{"compound": "Si3Ge (P-4m2) with Te on 0.521% of the Si sites (1.9×10²⁰ cm⁻³)", "system": "ordered alloy, periodic array of neutral dopants, site beside 2 Si and 2 Ge, at the undoped r2SCAN lattice, a competing form, moved to the site beside 4 Si, site symmetry -42m", "method": "r2SCAN", "remark": "not checked against measurements", "energy relative to the preferred form with site symmetry mm2 [eV]": 0.24, "mean nearest-neighbor distance of Te [Å]": 2.662, "displacement of Te from the lattice site [Å]": 0.00}
{"compound": "2H-WSe2:Re (P63/mmc, [Re] = 5.0×10²⁰ cm⁻³, 3.12% of W sites)", "system": "bulk layered crystal, periodic array of neutral dopants, at the undoped r2SCAN+rVV10 lattice, a competing form, site symmetry -6m2", "method": "r2SCAN+rVV10", "remark": "not checked against measurements", "energy relative to the preferred form with site symmetry mm2 [eV]": 0.06, "mean nearest-neighbor distance of Re [Å]": 2.515, "displacement of Re from the lattice site [Å]": 0.00}